formula & symmetry & system & theory & result \\
\hline
Nb1 Sc1 Se4 & P2/m & - & PBE+D3(BJ) & mean density of states in a window of roughly ±0.2 eV centred on EF 0.214 states/eV per atom \\
S1 Se1 Ta1 & P21/m & sheet, 5-layer-thick film & r2SCAN+D3(BJ) & mean density of states in a window of roughly ±0.2 eV centred on EF 0.453 states/eV per atom \\
Ag & Fm-3m & (001) surface, 10.4 Å film & PBE & mean density of states in a window of roughly ±0.2 eV centred on EF 0.261 states/eV per atom \\
3R-tantalum disulfide & R3m & - & PBE+D3(BJ) & mean density of states in a window of roughly ±0.2 eV centred on EF 0.734 states/eV per atom; mean Fermi velocity ⟨vF⟩ 2.772 10⁵ m/s \\